Calculations on an O atom (bonded to 2 In and 1 Ga; 2.68 Å from the defect) at an O vacancy holding two H (charge +2; as one H on metal and a hydroxyl; the missing O was bonded to 3 In and 1 Ga; nearest metals Ga at 1.8 Å, In at 2.3 Å, In at 2.3 Å, In at 2.3 Å and In at 3.5 Å) in amorphous indium gallium zinc oxide with an atomic ratio of In:Ga:Zn = 5:1:3 with r²SCAN (remark: such values missed their lab check; a learned potential made the glass; the sign means little, as η is near 1) yield an electric quadrupole coupling constant C_Q of the O-17 nucleus of 4.33 MHz and an EFG asymmetry parameter η of 0.90.
Calculations on O_{i} in monoclinic zirconia (P21/c) (charge -1, spin 1/2, about C1 symmetry, nucleus: Zr with 7 O at 2.06 to 2.29 Å, 3.19 Å from the atom with the most spin) with PBEsol on HSE06 geometries (remark: this charge is never the stable one; the isotropic part is numerically unsure by about 3 MHz; the isotropic part lacks core polarization) yield a ⁹¹Zr Fermi contact term A_iso of 5.54 MHz.
With HSE06, we obtain for the v_{As}-v_{Ga} associate in zinc-blende gallium arsenide (charge -1, spin 1/2, about Cs symmetry, nucleus: Ga with 3 As at 2.47 Å, with the most spin) (remark: this charge is never the stable one) a site spin magnetisation (Voronoi-cell integration) of 0.439 electrons, a s contribution to the site's PAW-sphere spin magnetisation of 0.074 electrons, an atomic p spin population ρp (PAW sphere) of 0.185 electrons and a d-orbital spin population in the atom's PAW sphere of 0.001 electrons.
Calculations on the reaction O-H* + Ru(C6H6)(chd) → O-Ru(C6H6)(chd·H)* (Ru(C6H6)(chd) = (benzene)(1,3-cyclohexadiene)ruthenium) on methylated amorphous SiO2 (a model of SiOCH), with 2.8 Si-CH3 and 1.4 OH per nm² (1.45 nm² cell) with optB88-vdW//r²SCAN+rVV10 (remark: not checked against measurements; one patch of a glass that a learned potential made; the slab may have a lower form) yield a reaction energy with the products still adsorbed, referenced to the separated reactants of -0.96 eV.
With CCSD(T) with measured sublimation enthalpies, we obtain for the reaction RuCl2(CO)3(g) + 3 N2O(g) → Ru(s) + 3 CO2(g) + Cl2(g) + 3 N2(g) a ΔHr at 298 K of -8.45 eV.
With r²SCAN+rVV10, we obtain for one Ar atom in amorphous AlN (at one cell's bottleneck, in a ring of 5 Al and 5 N atoms, centred 1.68 Å from the nearest atom of the undisturbed glass, closest contact Ar to N 2.36 Å, at the transition state) (remark: a learned potential made the glass; bonds of the glass change; a lower path may be missing) a Bader charge on Ar of -0.22 e, a maximum host-atom displacement of 1.42 Å, an energy cost of deforming the glass of 2.84 eV and a residual strain energy after gas removal of 0.04 eV.
Calculations on a wurtzite AlN(0001) thin-film capacitor with its top and bottom Pt(111) electrodes shorted together (10-cation-layer film, fcc Pt electrodes strained to the film's lattice, monodomain, sharp interfaces) with r²SCAN+rVV10 (remark: not checked against measurements; an electrode reconstructed) yield an out-of-plane polarization ratio P_mid-film/P_bulk of 100 %.
Calculations on v_{La} in hexagonal lanthanum oxide (total spin moment of 1 μB in the 0 charge state and 0 μB in the -1 charge state, with a metastable structure in the -1 charge state) with HSE06 (remark: the same atoms are lower as another defect) yield a generalized coordinate change ΔQ, charge states 0/-1 of 3.82 amu^½ Å and a largest atomic displacement between the 0 and -1 charge states of 0.27 Å.